{"formula": "monoclinic HfO2", "sg": "P21/c", "case": "La on Hf's site next to Zr on Hf's site, charge +1, spin 1, about C1 symmetry, nucleus: Hf with 7 O at 2.00 to 2.30 Å, 3.98 Å from the atom with the most spin", "xc": "hybrid DFT (HSE06)", "remark": "the isotropic part lacks core polarization", "A_iso(¹⁷⁷Hf) [MHz]": -11.8, "dipolar ¹⁷⁷Hf hyperfine coupling constant T (A∥ = a_iso + 2T) [MHz]": 0.59}